Within r2SCAN meta-GGA, Pd$_2$ZrBaSb$_2$ (space group P-3m1, No. 164) ((0001) in-plane biaxial strain of -3%) is found to have a perpendicular strain ε$_⊥$ along the (0001) normal of 3.131 %.
Zr$_3$Hf$_2$N$_4$ (space group P-3m1, No. 164) ((0001) in-plane biaxial strain of +3%) was studied in r2SCAN meta-GGA, where its perpendicular strain ε$_⊥$ along the (0001) normal equals -2.214 %.
Within r2SCAN meta-GGA, SnPtHf$_6$ (space group P-3, No. 147) ((0001) in-plane biaxial strain of +3%) is found to have a perpendicular strain ε$_⊥$ along the (0001) normal of -2.429 %.
ilmenite-type SnCaO$_3$ ((0001) in-plane biaxial strain of -3%) was studied in HSE06 hybrid DFT, where its perpendicular strain ε$_⊥$ along the (0001) normal equals 2.675 %.
MnScCsI$_6$ (space group P312, No. 149) ((0001) in-plane biaxial strain of -1.5%) was studied in DFT (PBEsol), where its perpendicular strain ε$_⊥$ along the (0001) normal equals 1.728 %.
δ-AuSn (space group P63/mmc) (+2% biaxial strain in the (0001) plane) was studied in r2SCAN meta-GGA, where its perpendicular strain ε$_⊥$ along the (0001) normal equals -1.157 %.
Within r2SCAN meta-GGA, Pt$_4$VSi$_5$ (space group P3m1, No. 156) ((0001) in-plane biaxial strain of +0.8%) is found to have a perpendicular strain ε$_⊥$ along the (0001) normal of -0.509 %.
Within DFT (PBEsol), Cd$_2$CaP$_2$ (space group P-3m1, No. 164) ((0001) in-plane biaxial strain of -2%) is found to have a perpendicular strain ε$_⊥$ along the (0001) normal of 1.451 %.
Within r2SCAN+rVV10, ordered SnZn$_{0.5}$Cd$_{0.5}$Te$_2$ (space group P3m1, No. 156) ((0001) in-plane biaxial strain of -1%) is found to have a perpendicular strain ε$_⊥$ along the (0001) normal of 0.552 %.
ordered PtS$_{0.6}$Se$_{1.2}$Te$_{0.2}$ (space group P3m1, No. 156) ((0001) in-plane biaxial strain of +2.25%) was studied in r2SCAN+D3(BJ), where its perpendicular strain ε$_⊥$ along the (0001) normal equals -4.580 %.
Within r2SCAN+rVV10, Pt$_2$HfSe$_5$Te (space group P3m1, No. 156) ((0001) in-plane biaxial strain of +0.75%) is found to have a perpendicular strain ε$_⊥$ along the (0001) normal of -1.100 %.
Within DFT (PBEsol), Al$_3$Sc$_2$BN$_6$ (space group R3, No. 146) ((0001) in-plane biaxial strain of +3%) is found to have a perpendicular strain ε$_⊥$ along the (0001) normal of -3.723 %.
Within r2SCAN+D3(BJ), WTaS$_2$Te$_2$ (space group P3m1, No. 156) ((0001) in-plane biaxial strain of -1.2%) is found to have a perpendicular strain ε$_⊥$ along the (0001) normal of 0.475 %.
MoTaCN (space group P3m1, No. 156) ((0001) in-plane biaxial strain of +1%) was studied in r2SCAN meta-GGA, where its perpendicular strain ε$_⊥$ along the (0001) normal equals -0.454 %.
Within r2SCAN meta-GGA, AlGa$_6$AsSb$_6$ (space group R3m, No. 160) ((0001) in-plane biaxial strain of -1%) is found to have a perpendicular strain ε$_⊥$ along the (0001) normal of 0.467 %.
Within r2SCAN+D3(BJ), SbS (space group P-3m1, No. 164) ((0001) in-plane biaxial strain of -0.5%) is found to have a perpendicular strain ε$_⊥$ along the (0001) normal of 0.829 %.
Within r2SCAN meta-GGA, AuSrAs (space group P-6m2, No. 187) ((0001) in-plane biaxial strain of +1.6%) is found to have a perpendicular strain ε$_⊥$ along the (0001) normal of -0.918 %.
Sc$_2$STe$_2$ (space group R-3m, No. 166) ((0001) in-plane biaxial strain of -0.8%) was studied in r2SCAN+rVV10, where its perpendicular strain ε$_⊥$ along the (0001) normal equals 0.383 %.
Within DFT (PBEsol), ZnSnEu$_3$Te$_5$ (space group R3m, No. 160) ((0001) in-plane biaxial strain of +3%) is found to have a perpendicular strain ε$_⊥$ along the (0001) normal of -3.230 %.
Within DFT (PBEsol), D019 GaFe$_3$ (space group P6$_3$/mmc, No. 194) ((0001) in-plane biaxial strain of +3%) is found to have a perpendicular strain ε$_⊥$ along the (0001) normal of -1.958 %.
BiTiPb$_2$Se$_6$ (space group R-3, No. 148) ((0001) in-plane biaxial strain of -3%) was studied in r2SCAN meta-GGA, where its perpendicular strain ε$_⊥$ along the (0001) normal equals 3.404 %.
Within HSE06+D3, ZrP$_2$O$_6$H$_2$ (space group P-3m1, No. 164) ((0001) in-plane biaxial strain of -1.6%) is found to have a perpendicular strain ε$_⊥$ along the (0001) normal of 2.553 %.
Within r2SCAN+D3(BJ), Sn$_4$HfSe$_{10}$ (space group P-3m1, No. 164) ((0001) in-plane biaxial strain of -1.5%) is found to have a perpendicular strain ε$_⊥$ along the (0001) normal of 1.077 %.
Within r2SCAN meta-GGA, ReB$_3$ (space group R-3m, No. 166) ((0001) in-plane biaxial strain of -1.5%) is found to have a perpendicular strain ε$_⊥$ along the (0001) normal of 1.256 %.
Within HSE06+D3, HgP$_2$ (space group P6$_3$/mmc, No. 194) ((0001) in-plane biaxial strain of +1%) is found to have a perpendicular strain ε$_⊥$ along the (0001) normal of -0.212 %.
Within r2SCAN meta-GGA, Nb$_2$HfSi$_2$C$_5$ (space group R3m, No. 160) ((0001) in-plane biaxial strain of -4.5%) is found to have a perpendicular strain ε$_⊥$ along the (0001) normal of 2.900 %.
Within DFT (PBEsol), AlCu$_4$Ni$_2$ (space group R3m, No. 160) ((0001) in-plane biaxial strain of -1.6%) is found to have a perpendicular strain ε$_⊥$ along the (0001) normal of 1.030 %.
Within r2SCAN+D3(BJ), WTiS2Se2 (space group P-6m2) (-1.2% biaxial strain in the (0001) plane) is found to have a perpendicular strain ε$_⊥$ along the (0001) normal of 0.517 %.
V$_2$Zn$_3$O$_8$ (space group R-3m, No. 166) ((0001) in-plane biaxial strain of -1%) was studied in HSE06 hybrid DFT, where its perpendicular strain ε$_⊥$ along the (0001) normal equals 0.785 %.
Within r2SCAN meta-GGA, GaNi$_2$Y (space group P6$_3$/mmc, No. 194) ((0001) in-plane biaxial strain of -1.5%) is found to have a perpendicular strain ε$_⊥$ along the (0001) normal of 1.311 %.
SrB$_2$PtO$_6$ (space group R-3, No. 148) ((0001) in-plane biaxial strain of -1.2%) was studied in HSE06 hybrid DFT, where its perpendicular strain ε$_⊥$ along the (0001) normal equals 1.560 %.
Within r2SCAN meta-GGA, RhScBaO$_6$ (space group P-31c, No. 163) ((0001) in-plane biaxial strain of -3%) is found to have a perpendicular strain ε$_⊥$ along the (0001) normal of 3.836 %.